Relaxed structures from a DFT study of the reaction O-Ta(NtBu)(NMe2)2* + NH3 → O-Ta(NtBu)(NH2)(NMe2)* + HNMe2 (co-reactant's ligand exchange; following O-H* + Ta(NtBu)(NMe2)3 → O-Ta(NtBu)(NMe2)2* + HNMe2; the grafted Ta is bonded to one O of the surface) on α-cristobalite SiO2(101) with 4.9 single silanols per nm²

They can include metastable forms, forms that only their symmetry keeps from distorting, and reference structures, such as a clean host or a free molecule. Many lattices were held, and may come from another functional. Learned potentials proposed many of the starting structures, and made any amorphous part.

A slab (8 C, 36 H, 3 N, 64 O, 32 Si and 1 Ta atoms), relaxed in r2SCAN+rVV10 with the first 40 atoms held:
144
Lattice="12.8567 0 0 -2.0524 12.6918 0 0 0 27.5" pbc="T T F"
H 7.08 2.814 6
H 3.353 5.987 6
H -0.375 9.16 6
H 8.755 12.333 6
H 1.73 0.184 6.474
H 10.859 3.357 6.474
H 7.132 6.53 6.474
H 3.405 9.703 6.474
O 5.86 1.102 7.332
O 2.133 4.275 7.332
O 11.262 7.448 7.332
O 7.535 10.621 7.332
Si 6.589 2.542 7.355
Si 2.862 5.715 7.355
Si -0.866 8.888 7.355
Si 8.264 12.061 7.355
Si 2.254 0.294 7.843
O 9.266 0.518 7.774
Si 11.383 3.467 7.843
O 5.539 3.691 7.774
Si 7.656 6.64 7.843
O 1.812 6.864 7.774
Si 3.929 9.813 7.843
O 10.942 10.037 7.774
O 0 2.816 7.898
O 9.129 5.989 7.898
O 5.402 9.162 7.898
O 1.675 12.335 7.898
Si 5.232 0.017 8.345
O 2.383 1.84 8.29
Si 1.505 3.19 8.345
O 11.512 5.013 8.29
Si 10.634 6.363 8.345
O 7.785 8.186 8.29
Si 6.907 9.536 8.345
O 4.058 11.358 8.29
O 7.806 2.577 8.414
O 4.078 5.75 8.414
O 0.351 8.923 8.414
O 9.48 12.096 8.414
Si 1.648 8.065 8.849
Si 10.776 11.239 8.843
Si 9.108 1.717 8.855
O 10.408 2.676 8.866
Si 5.378 4.894 8.856
O 6.682 5.847 8.867
O 2.955 9.016 8.869
O -0.773 12.189 8.869
O 5.269 0.673 9.822
O 1.544 3.819 9.83
O 10.65 6.991 9.833
O 6.941 10.155 9.835
O 1.415 7.484 10.337
O 10.53 10.651 10.324
O 8.946 1.126 10.352
O 5.184 4.343 10.364
O 0.125 2.109 11.232
O 1.851 11.61 11.162
Si 4.64 0.359 11.273
Si 0.898 3.532 11.274
O 9.266 5.297 11.284
Si 10.028 6.725 11.297
O 5.549 8.459 11.284
Si 6.334 9.878 11.3
O -0.127 4.724 11.638
O 3.592 1.521 11.677
O 9.004 7.913 11.676
O 5.299 11.058 11.674
Si -1.741 10.818 11.818
Si 9.445 1.314 11.884
Si 5.687 4.501 11.897
Si 1.959 7.647 11.851
O -0.27 10.158 11.892
O 3.432 7.008 11.979
O 10.922 0.701 12.124
O 7.162 3.877 12.082
O -1.589 12.374 12.229
O 9.546 2.875 12.277
O 2.097 9.203 12.278
Si 1.246 10.58 12.259
O 5.81 0.37 12.389
Si 12.476 1.054 12.361
O 2.057 3.53 12.401
Si 8.701 4.247 12.39
O 5.783 6.046 12.368
O 11.219 6.746 12.392
Si 4.943 7.424 12.379
O 7.509 9.9 12.408
O 8.406 0.518 12.834
Si 3.381 2.685 12.787
O 4.66 3.673 12.835
Si -0.335 5.869 12.765
O 0.948 6.854 12.839
Si 8.841 9.068 12.808
O 10.126 10.051 12.834
Si 5.079 12.212 12.785
O 1.324 11.303 13.686
O -0.133 1.701 13.842
O 8.822 4.884 13.88
O 5.068 8.062 13.871
H 4.885 9.004 13.992
H 0.785 1.669 14.152
H 9.712 5.069 14.205
O -0.658 5.183 14.207
O 4.847 11.47 14.214
O 3.035 2.067 14.251
H -0.34 4.282 14.34
O 8.733 8.461 14.303
H 8.01 7.849 14.476
H 3.679 1.493 14.71
H 5.713 2.462 14.837
H 4.224 11.905 14.829
H 7.09 1.354 14.995
H -0.989 10.329 15.209
H 2.093 7.918 15.401
H 0.61 8.868 15.359
H 10.742 11.671 15.372
C 6.389 1.983 15.549
Ta 1.552 11.542 15.582
C -1.327 11.113 15.896
N 4.772 0.165 16.003
H 6.974 2.773 16.03
C 1.491 8.639 15.97
N 2.271 9.838 16.261
N -0.236 12.007 16.275
H 4.092 8.798 16.433
H 0.541 0.96 16.585
C 5.627 1.178 16.608
H 4.024 2.637 16.802
H 11.083 10.622 16.771
H 1.141 8.151 16.889
C 3.485 9.523 16.992
H 5.229 12.5 16.96
C 1.349 0.416 17.095
H 4.076 10.423 17.153
H 2.162 1.112 17.298
C 4.757 2.13 17.436
C 6.637 0.483 17.53
H 5.379 2.893 17.914
H 7.275 1.225 18.02
H 3.251 9.077 17.969
H 0.948 0.054 18.053
H 4.227 1.578 18.217
H 4.065 12.599 18.301

A slab (8 C, 36 H, 3 N, 64 O, 32 Si and 1 Ta atoms), relaxed in r2SCAN+rVV10 with the first 40 atoms held:
144
Lattice="12.8567 0 0 -2.0524 12.6918 0 0 0 27.5" pbc="T T F"
H 7.08 2.814 6
H 3.353 5.987 6
H -0.375 9.16 6
H 8.755 12.333 6
H 1.73 0.184 6.474
H 10.859 3.357 6.474
H 7.132 6.53 6.474
H 3.405 9.703 6.474
O 5.86 1.102 7.332
O 2.133 4.275 7.332
O 11.262 7.448 7.332
O 7.535 10.621 7.332
Si 6.589 2.542 7.355
Si 2.862 5.715 7.355
Si -0.866 8.888 7.355
Si 8.264 12.061 7.355
Si 2.254 0.294 7.843
O 9.266 0.518 7.774
Si 11.383 3.467 7.843
O 5.539 3.691 7.774
Si 7.656 6.64 7.843
O 1.812 6.864 7.774
Si 3.929 9.813 7.843
O 10.942 10.037 7.774
O 0 2.816 7.898
O 9.129 5.989 7.898
O 5.402 9.162 7.898
O 1.675 12.335 7.898
Si 5.232 0.017 8.345
O 2.383 1.84 8.29
Si 1.505 3.19 8.345
O 11.512 5.013 8.29
Si 10.634 6.363 8.345
O 7.785 8.186 8.29
Si 6.907 9.536 8.345
O 4.058 11.358 8.29
O 7.806 2.577 8.414
O 4.078 5.75 8.414
O 0.351 8.923 8.414
O 9.48 12.096 8.414
Si 10.775 11.238 8.846
Si 9.11 1.72 8.854
O 10.41 2.679 8.866
Si 5.379 4.891 8.853
O 6.68 5.849 8.866
Si 1.649 8.063 8.851
O 2.953 9.019 8.868
O -0.773 12.188 8.87
O 5.237 0.671 9.82
O 1.542 3.833 9.823
O 10.681 7.008 9.821
O 6.905 10.162 9.838
O 5.2 4.302 10.348
O 1.444 7.467 10.338
O 10.519 10.657 10.33
O 8.959 1.147 10.359
O 0.162 2.109 11.236
O 9.235 5.316 11.207
O 1.82 11.659 11.249
Si 4.616 0.408 11.286
Si 0.902 3.552 11.27
Si 10.018 6.733 11.259
O 5.513 8.51 11.327
Si 6.299 9.926 11.317
O -0.152 4.726 11.623
O 8.992 7.926 11.609
O 3.576 1.582 11.676
O 5.302 11.129 11.714
Si 11.092 10.811 11.832
Si 9.46 1.358 11.888
Si 5.7 4.506 11.877
Si 1.954 7.652 11.864
O -0.293 10.161 11.909
O 10.933 0.744 12.144
O 7.176 3.892 12.109
O 3.423 7.019 12.062
O 9.578 2.926 12.268
O 5.819 6.07 12.254
O 2.079 9.214 12.254
Si 1.22 10.581 12.301
O -1.615 12.363 12.259
O 5.814 0.468 12.365
Si 12.494 1.071 12.372
O 2.06 3.599 12.394
Si 8.716 4.287 12.354
O 11.175 6.737 12.39
Si 4.948 7.425 12.396
O 7.501 9.936 12.403
Si -0.362 5.873 12.749
O 8.413 0.594 12.845
Si 3.376 2.741 12.8
O 4.666 3.719 12.841
O 0.914 6.863 12.827
Si 8.802 9.048 12.762
O 10.094 10.025 12.839
Si 5.069 12.308 12.8
O -0.091 1.731 13.842
O 8.923 5.001 13.812
O 1.287 11.218 13.769
O 5.026 8.012 13.906
H 0.843 1.752 14.112
H 9.83 4.967 14.152
O -0.703 5.178 14.187
H 8.685 7.379 14.238
H 5.886 8.305 14.229
O 8.518 8.329 14.194
O 3.007 2.133 14.252
H -0.316 4.309 14.346
O 4.793 11.681 14.269
H 3.634 1.557 14.776
H 4.093 12.141 14.768
H 6.996 1.466 15.117
H 5.734 2.712 15.114
H 10.659 11.781 15.249
H 3.407 9.879 15.328
H -1.043 10.449 15.418
Ta 1.339 11.703 15.629
C 6.35 2.075 15.754
N 4.53 0.416 15.9
C -1.458 11.332 15.923
H 2.749 8.374 15.961
C 2.987 9.412 16.227
H 0.305 1.218 16.346
N -0.406 12.292 16.261
H 6.998 2.724 16.352
C 5.478 1.208 16.672
N 1.796 10.117 16.692
H 10.885 10.98 16.827
C 1.137 0.788 16.917
H 4.901 12.31 16.866
H 1.927 1.531 17.01
H 4.035 2.794 17.022
H 3.775 9.407 16.993
C 6.363 0.277 17.509
C 4.678 2.127 17.604
H 0.894 8.481 17.659
H 0.76 0.543 17.92
C 1.193 9.519 17.862
H 7.055 0.857 18.128
H 5.353 2.743 18.207
H 0.308 10.081 18.165
H 3.69 12.349 18.163
H 4.052 1.534 18.277
H 1.897 9.502 18.707

A slab (6 C, 32 H, 3 N, 64 O, 32 Si and 1 Ta atoms), relaxed in r2SCAN+rVV10 with the first 40 atoms held:
138
Lattice="12.8567 0 0 -2.0524 12.6918 0 0 0 27.5" pbc="T T F"
H 7.08 2.814 6
H 3.353 5.987 6
H -0.375 9.16 6
H 8.755 12.333 6
H 1.73 0.184 6.474
H 10.859 3.357 6.474
H 7.132 6.53 6.474
H 3.405 9.703 6.474
O 5.86 1.102 7.332
O 2.133 4.275 7.332
O 11.262 7.448 7.332
O 7.535 10.621 7.332
Si 6.589 2.542 7.355
Si 2.862 5.715 7.355
Si -0.866 8.888 7.355
Si 8.264 12.061 7.355
Si 2.254 0.295 7.843
O 9.267 0.518 7.773
Si 11.383 3.467 7.843
O 5.539 3.691 7.773
Si 7.656 6.64 7.843
O 1.812 6.864 7.773
Si 3.929 9.813 7.843
O 10.941 10.037 7.773
O 0 2.816 7.898
O 9.129 5.989 7.898
O 5.402 9.162 7.898
O 1.675 12.335 7.898
Si 5.232 0.017 8.345
O 2.383 1.84 8.29
Si 1.505 3.19 8.345
O 11.512 5.013 8.29
Si 10.634 6.363 8.345
O 7.785 8.186 8.29
Si 6.907 9.536 8.345
O 4.058 11.358 8.29
O 7.806 2.577 8.414
O 4.078 5.75 8.414
O 0.351 8.923 8.414
O 9.481 12.096 8.414
Si 1.646 8.065 8.849
Si 10.776 11.239 8.845
Si 9.107 1.719 8.853
O 10.408 2.676 8.864
Si 5.379 4.894 8.855
O 6.683 5.847 8.865
O 2.955 9.015 8.869
O -0.772 12.188 8.868
O 5.268 0.655 9.829
O 1.554 3.821 9.828
O 10.656 6.995 9.83
O 6.943 10.152 9.836
O 1.403 7.486 10.337
O 10.532 10.658 10.329
O 8.933 1.134 10.35
O 5.188 4.345 10.364
O 0.135 2.1 11.21
O 1.852 11.607 11.213
Si 4.646 0.355 11.285
Si 0.904 3.524 11.269
O 9.263 5.296 11.263
Si 10.03 6.723 11.289
O 5.537 8.468 11.283
Si 6.335 9.879 11.302
O -0.128 4.711 11.628
O 3.601 1.526 11.669
O 9.005 7.908 11.67
O 5.309 11.069 11.672
Si -1.748 10.823 11.829
Si 9.443 1.324 11.878
Si 5.685 4.51 11.898
Si 1.949 7.638 11.85
O -0.278 10.162 11.904
O 3.424 7 11.958
O 10.92 0.706 12.093
O 7.162 3.892 12.09
O -1.595 12.379 12.243
Si 12.471 1.061 12.348
O 9.548 2.884 12.277
O 2.084 9.19 12.294
Si 1.235 10.569 12.295
O 5.819 0.376 12.399
O 2.057 3.522 12.403
Si 8.704 4.258 12.382
O 5.776 6.056 12.369
O 11.217 6.732 12.388
Si 4.927 7.43 12.373
O 7.507 9.889 12.412
O 8.412 0.531 12.836
Si 3.386 2.683 12.785
O 4.658 3.68 12.834
Si -0.34 5.85 12.76
O 0.945 6.835 12.839
Si 8.841 9.056 12.808
O 10.112 10.055 12.838
Si 5.092 12.218 12.789
O 1.302 11.256 13.745
O -0.166 1.744 13.815
O 8.844 4.917 13.862
O 5.018 8.071 13.864
H 4.886 9.022 13.975
H 0.727 1.653 14.18
O 3.06 2.047 14.246
O -0.665 5.15 14.194
H 9.742 5.051 14.192
O 4.872 11.474 14.216
H -0.378 4.235 14.301
O 8.737 8.427 14.294
H 8.156 7.669 14.411
H 3.71 1.456 14.668
H 4.259 11.915 14.841
H 5.674 2.5 14.869
H 7.101 1.455 15
H 2.134 7.891 15.343
H 0.734 8.958 15.424
C 6.371 2.035 15.57
Ta 1.686 11.44 15.623
N 4.873 0.108 15.964
C 1.64 8.646 15.969
H 6.915 2.839 16.075
N 2.524 9.78 16.22
H 4.297 8.651 16.301
C 5.648 1.163 16.602
H -0.795 11.185 16.638
N 0.007 11.804 16.608
H 3.942 2.499 16.791
H 1.31 8.176 16.905
C 3.756 9.408 16.884
H 5.323 12.581 16.945
H 4.396 10.282 17.001
H -0.188 12.634 17.15
C 4.692 2.027 17.432
C 6.684 0.509 17.523
H 3.552 8.985 17.877
H 7.269 1.275 18.041
H 5.244 2.815 17.952
H 4.179 1.413 18.178
H 4.138 12.573 18.27

A slab (6 C, 32 H, 3 N, 64 O, 32 Si and 1 Ta atoms), relaxed in r2SCAN+rVV10 with the first 40 atoms held:
138
Lattice="12.8567 0 0 -2.0524 12.6918 0 0 0 27.5" pbc="T T F"
H 7.08 2.814 6
H 3.353 5.987 6
H -0.375 9.16 6
H 8.755 12.333 6
H 1.73 0.184 6.474
H 10.859 3.357 6.474
H 7.132 6.53 6.474
H 3.405 9.703 6.474
O 5.86 1.102 7.332
O 2.133 4.275 7.332
O 11.262 7.448 7.332
O 7.535 10.621 7.332
Si 6.589 2.542 7.355
Si 2.862 5.715 7.355
Si -0.866 8.888 7.355
Si 8.264 12.061 7.355
Si 2.254 0.295 7.843
O 9.267 0.518 7.773
Si 11.383 3.467 7.843
O 5.539 3.691 7.773
Si 7.656 6.64 7.843
O 1.812 6.864 7.773
Si 3.929 9.813 7.843
O 10.941 10.037 7.773
O 0 2.816 7.898
O 9.129 5.989 7.898
O 5.402 9.162 7.898
O 1.675 12.335 7.898
Si 5.232 0.017 8.345
O 2.383 1.84 8.29
Si 1.505 3.19 8.345
O 11.512 5.013 8.29
Si 10.634 6.363 8.345
O 7.785 8.186 8.29
Si 6.907 9.536 8.345
O 4.058 11.358 8.29
O 7.806 2.577 8.414
O 4.078 5.75 8.414
O 0.351 8.923 8.414
O 9.481 12.096 8.414
Si 1.648 8.064 8.849
Si 10.777 11.239 8.843
Si 9.108 1.718 8.854
O 10.408 2.677 8.865
Si 5.379 4.893 8.854
O 6.682 5.848 8.865
O 2.954 9.018 8.868
O -0.773 12.19 8.868
O 5.258 0.668 9.824
O 1.548 3.829 9.824
O 10.65 6.994 9.832
O 6.934 10.162 9.833
O 1.423 7.476 10.336
O 10.54 10.654 10.327
O 8.949 1.127 10.351
O 5.189 4.333 10.358
O 0.136 2.116 11.223
O 1.846 11.631 11.22
Si 4.639 0.38 11.284
Si 0.898 3.545 11.266
O 9.258 5.311 11.284
Si 10.027 6.736 11.296
O 5.533 8.481 11.282
Si 6.327 9.894 11.3
O -0.135 4.732 11.623
O 3.595 1.55 11.68
O 9.009 7.93 11.672
O 5.3 11.08 11.681
Si -1.736 10.825 11.823
Si 9.454 1.324 11.88
Si 5.698 4.508 11.887
Si 1.965 7.641 11.851
O -0.267 10.165 11.914
O 3.44 7.006 11.987
O 10.931 0.711 12.119
O 7.167 3.873 12.08
O -1.582 12.383 12.231
O 9.559 2.887 12.263
O 5.809 6.058 12.33
O 2.105 9.2 12.266
Si 1.25 10.572 12.293
O 5.823 0.41 12.384
Si 12.485 1.065 12.354
O 2.056 3.558 12.394
Si 8.704 4.254 12.387
O 11.218 6.753 12.392
Si 4.954 7.426 12.372
O 7.507 9.914 12.403
O 8.418 0.535 12.838
Si 3.382 2.718 12.786
O 4.662 3.703 12.836
Si -0.338 5.871 12.758
O 0.949 6.852 12.836
Si 8.838 9.081 12.805
O 10.122 10.066 12.839
Si 5.082 12.24 12.786
O -0.122 1.721 13.831
O 1.336 11.234 13.752
O 8.824 4.881 13.879
O 5.114 8.036 13.87
H 4.857 8.953 14.032
H 0.801 1.707 14.13
O 3.029 2.107 14.25
H 9.713 5.073 14.204
O -0.664 5.171 14.193
O 4.827 11.523 14.224
H -0.351 4.267 14.315
O 8.721 8.474 14.3
H 7.972 7.896 14.477
H 3.678 1.546 14.725
H 4.185 11.975 14.803
H 5.747 2.597 14.85
H 7.081 1.435 14.952
H 10.78 11.568 15.313
H -0.817 10.342 15.391
C 6.41 2.066 15.537
Ta 1.487 11.663 15.619
N 4.725 0.295 15.93
C -1.268 11.18 15.945
H 7.027 2.813 16.044
N -0.283 12.219 16.235
H 0.361 1.084 16.374
C 5.622 1.252 16.568
N 2.13 10.086 16.622
H 1.619 9.22 16.743
H 4.078 2.763 16.805
C 1.21 0.666 16.933
H -1.702 10.766 16.864
H 5.158 12.487 16.863
H 1.967 1.44 17.055
H 3.024 10.019 17.088
C 4.78 2.201 17.428
C 6.596 0.475 17.46
H 0.84 0.372 17.926
H 5.423 2.916 17.947
H 7.265 1.163 17.983
H 4.214 1.635 18.173
H 3.994 12.582 18.204

A slab (6 C, 32 H, 3 N, 64 O, 32 Si and 1 Ta atoms), relaxed in r2SCAN+rVV10 with the first 40 atoms held:
138
Lattice="12.8567 0 0 -2.0524 12.6918 0 0 0 27.5" pbc="T T F"
H 7.08 2.814 6
H 3.353 5.987 6
H -0.375 9.16 6
H 8.755 12.333 6
H 1.73 0.184 6.474
H 10.859 3.357 6.474
H 7.132 6.53 6.474
H 3.405 9.703 6.474
O 5.86 1.102 7.332
O 2.133 4.275 7.332
O 11.262 7.448 7.332
O 7.535 10.621 7.332
Si 6.589 2.542 7.355
Si 2.862 5.715 7.355
Si -0.866 8.888 7.355
Si 8.264 12.061 7.355
Si 2.254 0.295 7.843
O 9.267 0.518 7.773
Si 11.383 3.467 7.843
O 5.539 3.691 7.773
Si 7.656 6.64 7.843
O 1.812 6.864 7.773
Si 3.929 9.813 7.843
O 10.941 10.037 7.773
O 0 2.816 7.898
O 9.129 5.989 7.898
O 5.402 9.162 7.898
O 1.675 12.335 7.898
Si 5.232 0.017 8.345
O 2.383 1.84 8.29
Si 1.505 3.19 8.345
O 11.512 5.013 8.29
Si 10.634 6.363 8.345
O 7.785 8.186 8.29
Si 6.907 9.536 8.345
O 4.058 11.358 8.29
O 7.806 2.577 8.414
O 4.078 5.75 8.414
O 0.351 8.923 8.414
O 9.481 12.096 8.414
Si 1.647 8.063 8.847
Si 10.782 11.239 8.85
Si 9.107 1.72 8.85
O 10.408 2.677 8.865
Si 5.377 4.891 8.853
O 6.68 5.848 8.866
O 2.954 9.016 8.869
O -0.773 12.195 8.866
O 5.266 0.709 9.798
O 1.555 3.829 9.825
O 10.653 6.994 9.831
O 6.889 10.142 9.848
O 8.94 1.132 10.349
O 5.182 4.311 10.349
O 1.412 7.465 10.328
O 10.596 10.662 10.346
O 1.872 11.62 11.12
Si 4.624 0.386 11.237
O 0.115 2.138 11.213
Si 0.903 3.552 11.269
O 9.226 5.34 11.284
Si 10.021 6.752 11.294
Si 6.316 9.881 11.336
O 5.538 8.464 11.369
O 3.556 1.523 11.645
O -0.114 4.753 11.625
O 9.022 7.963 11.659
O 5.277 11.064 11.737
Si 1.959 7.636 11.838
Si 9.459 1.355 11.868
Si 5.688 4.471 11.879
Si -1.705 10.86 11.856
O 3.421 6.977 11.982
O -0.223 10.24 12.017
O 10.922 0.723 12.112
O 7.164 3.845 12.067
O 9.576 2.918 12.241
O 2.128 9.196 12.228
O -1.586 12.423 12.246
O 5.821 0.447 12.323
O 5.799 6.02 12.317
Si 1.33 10.606 12.271
Si 12.471 1.097 12.357
O 2.054 3.537 12.405
Si 8.69 4.266 12.377
O 11.206 6.748 12.396
Si 4.929 7.378 12.416
O 7.527 9.947 12.402
Si 5.077 12.301 12.746
O 8.411 0.584 12.836
Si 3.37 2.671 12.779
O 4.661 3.646 12.823
Si -0.339 5.882 12.765
O 0.932 6.885 12.843
Si 8.855 9.108 12.802
O 10.142 10.086 12.848
O 1.639 11.323 13.671
O -0.164 1.784 13.822
O 8.794 4.88 13.876
O 5.062 7.911 13.936
H 0.742 1.733 14.165
O 3.031 2.022 14.228
H 9.676 5.098 14.201
O -0.647 5.174 14.198
H -0.385 4.25 14.289
O 8.726 8.478 14.287
O 4.781 11.696 14.251
H 7.983 7.886 14.443
H 4.427 8.524 14.352
H 3.629 1.379 14.656
H 5.654 2.572 14.913
H 4.883 12.361 14.948
H 7.132 1.653 15.241
H 0.933 9.013 15.199
Ta 2.472 11.263 15.431
H -0.674 9.637 15.608
C 6.307 2.205 15.707
H 4.752 9.88 15.844
N 3.747 9.747 15.871
C 0.335 9.461 16.003
N 4.904 0.221 16.056
H 6.752 3.072 16.204
N 0.937 10.703 16.483
H 3.53 9.063 16.588
C 5.539 1.341 16.719
H 3.752 2.583 16.668
H 0.271 8.718 16.808
H -0.854 11.536 17.206
H 7.297 0.202 17.311
C 4.466 2.2 17.4
C 0.17 11.325 17.541
C 6.513 0.809 17.776
H 0.643 12.26 17.838
H 4.927 3.05 17.912
H 3.922 1.607 18.14
H 6.995 1.631 18.313
H 0.103 10.665 18.416
H 5.983 0.181 18.497

A slab (6 C, 32 H, 3 N, 64 O, 32 Si and 1 Ta atoms), relaxed in r2SCAN+rVV10 with the first 40 atoms held:
138
Lattice="12.8567 0 0 -2.0524 12.6918 0 0 0 27.5" pbc="T T F"
H 7.08 2.814 6
H 3.353 5.987 6
H -0.375 9.16 6
H 8.755 12.333 6
H 1.73 0.184 6.474
H 10.859 3.357 6.474
H 7.132 6.53 6.474
H 3.405 9.703 6.474
O 5.86 1.102 7.332
O 2.133 4.275 7.332
O 11.262 7.448 7.332
O 7.535 10.621 7.332
Si 6.589 2.542 7.355
Si 2.862 5.715 7.355
Si -0.866 8.888 7.355
Si 8.264 12.061 7.355
Si 2.254 0.294 7.843
O 9.266 0.518 7.774
Si 11.383 3.467 7.843
O 5.539 3.691 7.774
Si 7.656 6.64 7.843
O 1.812 6.864 7.774
Si 3.929 9.813 7.843
O 10.942 10.037 7.774
O 0 2.816 7.898
O 9.129 5.989 7.898
O 5.402 9.162 7.898
O 1.675 12.335 7.898
Si 5.232 0.017 8.345
O 2.383 1.84 8.29
Si 1.505 3.19 8.345
O 11.512 5.013 8.29
Si 10.634 6.363 8.345
O 7.785 8.186 8.29
Si 6.907 9.536 8.345
O 4.058 11.358 8.29
O 7.806 2.577 8.414
O 4.078 5.75 8.414
O 0.351 8.923 8.414
O 9.48 12.096 8.414
Si 5.38 4.896 8.846
Si 10.775 11.241 8.846
Si 9.102 1.716 8.854
O 10.408 2.67 8.866
O 6.683 5.849 8.868
Si 1.649 8.068 8.858
O 2.959 9.014 8.867
O -0.772 12.188 8.87
O 5.306 0.672 9.813
O 10.653 6.985 9.837
O 6.932 10.165 9.831
O 1.559 3.769 9.856
O 8.884 1.125 10.342
O 5.185 4.33 10.346
O 10.518 10.675 10.334
O 1.434 7.529 10.368
O 1.881 11.565 11.103
Si 4.645 0.322 11.235
O 0.073 2.087 11.248
Si 0.902 3.474 11.299
O 9.291 5.27 11.282
Si 10.043 6.705 11.304
O 5.547 8.46 11.271
Si 6.328 9.881 11.296
O 3.566 1.483 11.575
O -0.072 4.707 11.655
O 9.011 7.882 11.696
O 5.289 11.054 11.688
Si 11.096 10.825 11.834
Si 9.408 1.283 11.867
Si 5.707 4.496 11.866
Si 1.95 7.69 11.898
O -0.28 10.192 11.887
O 10.871 0.624 12.027
O 3.429 7.064 12.04
O 7.175 3.867 12.058
O 9.551 2.841 12.272
O 5.779 6.037 12.338
Si 1.229 10.63 12.269
O -1.636 12.369 12.308
O 5.782 0.373 12.381
Si 12.394 1.04 12.375
Si 8.717 4.221 12.382
O 11.235 6.709 12.398
Si 4.965 7.43 12.383
O 2.055 9.238 12.371
O 7.512 9.894 12.393
O 2.053 3.401 12.452
Si 3.438 2.621 12.708
O 8.37 0.516 12.845
O 4.675 3.65 12.789
Si -0.311 5.845 12.782
Si 8.831 9.05 12.812
O 10.126 10.017 12.84
Si 5.044 12.208 12.796
O 0.947 6.86 12.862
O 1.287 11.507 13.607
O 12.544 1.74 13.827
O 8.812 4.846 13.875
O 5.19 8.044 13.873
H 4.929 8.959 14.042
O 3.423 1.867 14.184
H -0.439 4.172 14.247
O -0.609 5.123 14.212
H 9.687 5.079 14.21
O 4.772 11.493 14.228
O 8.682 8.461 14.311
H 0.287 1.305 14.493
H 7.863 7.992 14.504
H 4.245 2.018 14.676
H 4.027 11.831 14.763
H -1.128 10.718 14.97
H 6.8 1.455 15.221
Ta 1.038 12.362 15.34
H -0.441 9.144 15.394
N 1.47 0.848 15.801
H 5.652 2.677 15.829
C -0.694 10.136 15.792
H 1.631 1.847 15.881
N 4.653 0.113 16.117
C 6.342 1.874 16.121
N 0.483 10.796 16.349
H 0.859 0.566 16.56
H -1.478 10.014 16.55
H 7.133 2.348 16.708
H 5.172 12.027 16.654
C 5.627 0.793 16.944
H 1.36 9.057 17.142
C 1.068 10.069 17.454
C 4.606 12.479 17.471
H 4.158 2.164 17.766
H 1.95 10.595 17.816
H 4.106 11.684 18.029
H 7.364 0.285 18.143
C 4.902 1.448 18.126
H 0.348 9.967 18.279
H 4.386 0.688 18.719
H 5.607 1.976 18.775

A slab (6 C, 32 H, 3 N, 64 O, 32 Si and 1 Ta atoms), relaxed in r2SCAN+rVV10 with the first 40 atoms held:
138
Lattice="12.8567 0 0 -2.0524 12.6918 0 0 0 27.5" pbc="T T F"
H 7.08 2.814 6
H 3.353 5.987 6
H -0.375 9.16 6
H 8.755 12.333 6
H 1.73 0.184 6.474
H 10.859 3.357 6.474
H 7.132 6.53 6.474
H 3.405 9.703 6.474
O 5.86 1.102 7.332
O 2.133 4.275 7.332
O 11.262 7.448 7.332
O 7.535 10.621 7.332
Si 6.589 2.542 7.355
Si 2.862 5.715 7.355
Si -0.866 8.888 7.355
Si 8.264 12.061 7.355
Si 2.254 0.294 7.843
O 9.266 0.518 7.774
Si 11.383 3.467 7.843
O 5.539 3.691 7.774
Si 7.656 6.64 7.843
O 1.812 6.864 7.774
Si 3.929 9.813 7.843
O 10.942 10.037 7.774
O 0 2.816 7.898
O 9.129 5.989 7.898
O 5.402 9.162 7.898
O 1.675 12.335 7.898
Si 5.232 0.017 8.345
O 2.383 1.84 8.29
Si 1.505 3.19 8.345
O 11.512 5.013 8.29
Si 10.634 6.363 8.345
O 7.785 8.186 8.29
Si 6.907 9.536 8.345
O 4.058 11.358 8.29
O 7.806 2.577 8.414
O 4.078 5.75 8.414
O 0.351 8.923 8.414
O 9.48 12.096 8.414
Si 1.647 8.065 8.849
Si 10.776 11.239 8.844
Si 9.107 1.718 8.853
O 10.409 2.676 8.866
Si 5.378 4.894 8.856
O 6.683 5.847 8.867
O 2.955 9.016 8.87
O -0.772 12.188 8.869
O 5.27 0.653 9.83
O 1.555 3.82 9.83
O 10.65 6.989 9.835
O 6.945 10.156 9.834
O 8.934 1.129 10.348
O 1.411 7.484 10.338
O 10.529 10.659 10.328
O 5.184 4.343 10.364
O 0.131 2.102 11.211
O 1.847 11.614 11.22
Si 4.646 0.359 11.287
Si 0.901 3.525 11.269
O 9.253 5.306 11.286
Si 10.027 6.728 11.299
O 5.532 8.472 11.277
Si 6.329 9.885 11.297
O -0.13 4.713 11.627
O 3.606 1.535 11.667
O 9.012 7.922 11.68
O 5.302 11.075 11.663
Si -1.747 10.825 11.826
Si 9.443 1.322 11.875
Si 5.686 4.51 11.897
Si 1.952 7.64 11.853
O -0.279 10.161 11.901
O 3.427 7.004 11.977
O 10.919 0.703 12.096
O 7.157 3.879 12.089
O -1.593 12.381 12.239
Si 12.468 1.06 12.346
O 9.549 2.883 12.266
O 2.085 9.192 12.292
Si 1.232 10.57 12.297
O 5.815 0.378 12.405
O 2.051 3.52 12.407
Si 8.697 4.251 12.39
O 5.786 6.058 12.358
O 11.217 6.733 12.396
Si 4.937 7.431 12.371
O 7.498 9.897 12.41
O 8.41 0.533 12.834
Si 3.386 2.689 12.784
O 4.653 3.691 12.838
Si -0.338 5.851 12.761
O 0.945 6.839 12.837
Si 8.837 9.074 12.812
O 10.115 10.063 12.84
Si 5.09 12.22 12.786
O -0.169 1.739 13.817
O 1.292 11.248 13.751
O 8.822 4.877 13.883
O 5.059 8.073 13.862
H 4.887 9.019 13.975
H 0.728 1.659 14.171
O 3.063 2.045 14.243
O -0.648 5.148 14.197
H 9.713 5.067 14.204
O 4.878 11.467 14.21
H -0.384 4.225 14.288
O 8.726 8.469 14.308
H 7.985 7.881 14.488
H 3.715 1.453 14.659
H 5.746 2.417 14.822
H 4.271 11.905 14.842
H 7.171 1.388 15.063
H 2.251 7.872 15.275
H 0.816 8.891 15.361
C 6.412 1.987 15.573
Ta 1.708 11.411 15.626
C 1.725 8.597 15.909
N 4.885 0.084 15.974
H 6.929 2.814 16.068
N 2.569 9.753 16.195
H 4.358 8.653 16.326
C 5.645 1.153 16.606
H 3.954 2.521 16.693
H -0.724 11.088 16.714
N 0.051 11.738 16.655
H 1.403 8.094 16.831
C 3.792 9.406 16.889
H 4.415 10.291 17.015
H 5.295 12.571 17.054
H -0.164 12.569 17.189
C 4.668 2.049 17.374
C 6.64 0.521 17.586
H 5.211 2.839 17.901
H 3.57 8.987 17.881
H 7.211 1.296 18.105
H 4.113 1.46 18.109
H 4.059 12.61 18.33
